Within r²SCAN+rVV10, the (0001) surface of Ca2Y2O5 (space group R-3m) is found to have a surface energy γ of 0.89 J m⁻².
Within r²SCAN, the (130) facet of monoclinic In₄Sc₆CuAg₄Li₅O₂₀ (space group C2/m, monoclinic) is found to have a surface energy γ of 1.24 J m⁻².